DFT results

V2MoIn (Fm-3m) | DFT-r2SCAN | largest local moment 1.66 μ_B | spontaneous magnetization 0.00 T | modulus of the electron spin polarization P(EF) 0.00 %